First-principles data

Calculations on an O atom (bonded to 1 Ga and 2 Zn; to 1 Ga and 3 Zn without the defect; 2.72 Å from the defect) at an O vacancy holding one H (charge -1; as H on metal; the missing O was bonded to 2 In and 1 Ga; nearest metals Zn at 1.5 Å, In at 1.9 Å, Zn at 2.1 Å, Zn at 2.6 Å and Ga at 3.0 Å) in melt-quenched amorphous InGaZnO4 (quench rate 270 K/ps) with r2SCAN (remark: not checked against measurements; a learned potential made the glass; metals trap two of the electrons, and in HSE06 such forms are almost never as stable as charge +1; includes a lasting rearrangement of the glass; without the cell's charged background, about 0.2 eV higher per unit of positive charge; with the core hole its sign may differ) yield an O 1s binding energy shift in the initial-state approximation, relative to the O mean in the pristine film of -0.47 eV and an initial-state ΔBE(O 1s) vs. the same atom without the defect of 0.22 eV.
With r²SCAN+rVV10//rev-vdW-DF2, we obtain for CHNH2* → CNH2* + H* on the Si-terminated NiSi2(111) surface (remark: not checked against measurements) a reaction energy at infinite separation of the adsorbed species of 0.84 eV.
Calculations on a vacant Al site in Al3Nb [I4/mmm] (TiAl3 prototype, Pearson symbol tI8) with r2SCAN (remark: not checked against measurements) yield a migration volume along c of 3.1 Å3, an attempt frequency ν* along the c axis (Vineyard) of 7.9 THz and a modulus of the saddle-point imaginary phonon frequency for c-axis migration of 4.6 THz.
Calculations on interstitial La at the Lomer edge dislocation in Si [Fd-3m] (Burgers vector 1/2⟨110⟩, line along ⟨110⟩, glide plane (001), core structure: 5/7 ring, one defect per 15.4 Å of line) with HSE06 on r²SCAN geometries (remark: not checked against measurements; the crystal between the cell's cores is strongly sheared) yield a ground-state charge of the core-segregated defect with EF at the middle of the band gap of 1 e, an equilibrium charge state q in the bulk for EF = E_VBM + Eg/2 of 1 e, a +2/+1 charge-state transition energy at the dislocation core, referenced to the bulk valence band edge of 0.27 eV, a +1/0 charge-state transition energy at the dislocation core, referenced to the bulk valence band edge of 0.71 eV, a 0/-1 charge-state transition energy at the dislocation core, referenced to the bulk valence band edge of 0.81 eV and a Fermi level above the bulk VBM at which the defect in the bulk changes between charge states +3 and +1 of 0.13 eV.
With r²SCAN+rVV10//rev-vdW-DF2, we obtain for the reaction Mo(N(CH3)2)3* → Mo(N(CH3)2)2* + N(CH3)2* on Si-terminated hexagonal MoSi2(10-11) (remark: the same calculation in rev-vdW-DF2 missed its lab check; the saddle has no imaginary mode on a rigid slab) an activation energy (Ea) relative to the adsorbed reactant state of 0.12 eV.
With rev-vdW-DF2, we obtain for substitutional Cu at a site 0.7 Å below the Mo(111) surface a perpendicular height of copper measured from the outermost atoms of the clean surface of -0.86 angstrom, a Cu displacement from the ideal lattice site of 0.13 angstrom, a shortest d(Cu–Mo) of 2.60 angstrom, a Bader net atomic charge Q(Cu) of -0.48 e and a greatest distance moved by a host atom of 0.10 angstrom.
Calculations on the gas-phase dissociation MoCl6 → MoCl5 + Cl with r²SCAN-D4//ωB97X-D3(BJ) (remark: not checked against measurements) yield a dissociation energy at 0 K of 1.71 eV.
Calculations on the aqueous cleavage of the Ga-N bond of [Ga(OH)3-NH2]⁻ (a cluster model of GaN in an alkali) by H2O2 (keeping its O-O bond) (3 further explicit waters, etchant at 1 mol/L, a path on which the metal first binds the new group) with ωB97M-V/SMD//B3LYP-D4 (remark: this method missed its lab check; includes the metal's uptake of water; the metal may hold too few waters) yield a Gibbs free energy of association of the separated reactants into the reactant complex at 25 °C of -37.2 kJ/mol, a G(TS1) − G(separated reactants) for Ga–O formation at 25 °C of -6.3 kJ/mol, a G(intermediate) − G(separated reactants) at 25 °C (bond intact, new non-aqua ligand on the metal) of -39.1 kJ/mol, a ΔG of TS2 vs. separated reactants (Ga–N cleavage, 25 °C) of -24.4 kJ/mol and a Gibbs free energy of the product complex relative to the separated reactants at 25 °C of -40.1 kJ/mol.
With r²SCAN on r²SCAN+rVV10 geometries, we obtain for an N atom (bonded to 2 C and Si, and to Ir of the surface; one of 2 alike) of intact adsorbed SiMe2(NMe2)2 on clean Ir(111) (adsorbed at a surface density of 0.98 × 10¹⁴ per cm²) a ground-state q_Bader(N) of -1.40 e, a Bader charge of N with the core hole (hole charge included) of -1.28 e and a core-hole-induced increase in the adsorbate's Bader electron count (overestimates CT) of 0.50.
Calculations on Sc-doped monoclinic HfO2 (P21/c) with Sc on 6.25% of cation sites and charge-compensating vacancies on 1.56% of O sites (in-plane lattice fixed to the polar phase's (111) plane at -1% biaxial strain, most stable orientation of this phase, one Hf30Sc2O63 special quasirandom structure) with r²SCAN+rVV10 (remark: the monoclinic phase is strongly distorted) yield an ECN of Sc of 5.6, a mean bond length at Sc sites of 2.097 angstrom, an ECN of Hf of 6.3, a mean bond length at Hf sites of 2.112 angstrom, an ECN of O of 3.3 and a mean bond length at O sites of 2.114 angstrom.
Calculations on the band of the bend of OH bonded to Hf (one mode per cell) at the reacting site before the step (O)2HfCl2* + H2O → (O)2HfCl(OH)* + HCl (earlier: HfCl4 binds at O-H and loses Cl as HCl, then the grafted group loses Cl as HCl to another O-H) on hydroxylated monoclinic HfO2(-111), with 2.3 terminal OH and 2.3 bridging OH per nm² (1.3 nm² cell) with r²SCAN+rVV10 (remark: such values missed their lab check in r2SCAN+rVV10) yield a harmonic vibrational wavenumber ν̃ of 664 1/cm and a harmonic frequency ω of the deuterated analog (D for H) of 488 1/cm.
Calculations on gaseous Hf(NHiPr)(NMe2)3 with PBE0-D3(BJ) yield a shortest center-to-ligand Hf-N distance of 2.033 angstrom, a largest Hf-N separation between central Hf and a ligand N of 2.048 angstrom, an intrinsic atomic orbital (IAO) charge of the central Hf atom of 1.37 e and an atoms-in-molecules (AIM) charge of the central Hf atom of 2.45 e.